Computed values

| compound | symmetry | case | functional | remark | result |
|---|---|---|---|---|---|
| LiAlSi₂O₆ | C222 | Ge atom occupying an Al lattice site (GeAl), 1 in 4 | optB88-vdW | - | total spin magnetic moment of the cell 1 μB; maximum site-projected spin moment 0.332 μB |
| NbWMn4 | F-43m | Mo substituting for W, 1 in 4 | r2SCAN meta-GGA | doubtful | total spin magnetic moment of the cell 26.12 μB |
| CaMgTi2O6 | R3 | Cu substituting for Mg, 1 in 4 | r2SCAN+D3(BJ)-ATM | - | total spin magnetic moment of the cell 1 μB; maximum site-projected spin moment 0.669 μB |
| YCo2In | Pmma | Ag substituting for In, 1 in 8 | DFT (PBEsol) | doubtful | total spin magnetic moment of the cell 18.13 μB |
| VTe₄ | - | Sn atom occupying a vanadium lattice site (Sn_V) in a sheet, 1 in 4 | DFT (PBEsol) | doubtful: the moment doesn't fit the electron count, so bands are partly filled on this k-mesh | total spin magnetic moment of the cell 2.049 μB; maximum site-projected spin moment 1.132 μB |
| Sn₂PO₄Cl | Ama2 | As atom occupying an O lattice site (AsO) (site 3 of 3), 1 in 24 | r2SCAN+rVV10 | - | total spin magnetic moment of the cell 1 μB; maximum site-projected spin moment 0.307 μB |
| Co2FeSi | Fm-3m | Rh substituting for Fe, 1 in 8 | HSE06 hybrid DFT | doubtful | total spin magnetic moment of the cell 45 μB |
| scheelite-type SrMoO₄ | I4₁/a | Re atom occupying a Sr lattice site (ReSr), 1 in 4 | DFT (PBEsol) | doubtful: the moment doesn't fit the electron count, so bands are partly filled on this k-mesh | total spin magnetic moment of the cell 0.778 μB; maximum site-projected spin moment 0.408 μB |
| willemite (Zn₂SiO₄) | - | Sb atom occupying a Zn lattice site (SbZn) (site 2 of 2), 1 in 12 | r2SCAN+rVV10 | - | total spin magnetic moment of the cell 1 μB |
| tetragonal Cu₂CdGeSe₄ | - | Cr atom occupying a Cd lattice site (CrCd), 1 in 4 | DFT (PBEsol) | - | total spin magnetic moment of the cell 3.902 μB; maximum site-projected spin moment 3.401 μB |
| Rb₂CdNiF₆ | Fm3̄m | neutral F monovacancy (VF), 30-atom cell | PBEsol+U | not the ground state | total spin magnetic moment of the cell 5.001 μB; maximum site-projected spin moment 1.769 μB |
| CsNbCl₆ | R3̄m | W atom occupying a Nb lattice site (WNb), 1 in 4 | DFT-LDA | - | total spin magnetic moment of the cell 0.998 μB; maximum site-projected spin moment 0.623 μB |